| crystal | symmetry | theory | computed widest gap in the density of states around EF [eV] | computed E_LUMO − E_HOMO [eV] |
|---|---|---|---|---|
| AlGaInP3 | #44 | HSE06@PBE | 2.205 | 2.205 |